Compound; System; Theory; Remark; Energy penalty for substitutional occupancy by Sc relative to its most stable state there [eV]; Energy of the Sc_Rh–V_Rh pair relative to the most stable Sc state there [eV]
Sc diffusion along the coincidence interface of Rh(111) with Al-terminated α-Al2O3(0001); matched at 3:1 surface cells, rotated by 30°, Al2O3 strained by -2.2% and -2.2%; RPBE; "the same calculation in r2SCAN missed its lab check; an idealized interface; the cell's two interfaces act on each other across the thin layer"; 0.00; 0.47